Compound & Theory & d$_{min}$(Co–Si), adsorbate Co to surface Si [angstrom] & Shortest cobalt-cobalt bond from adsorbate to surface [angstrom] & Largest Co-P bond length inside the adsorbate [angstrom] & F–P bond length in the adsorbate [angstrom] \\
\hline
Co(PF3)3 adsorbed on Co/Si-terminated CoSi2(110) & rev-vdW-DF2 & 2.35 & 2.68 & 2.09 & 1.58 \\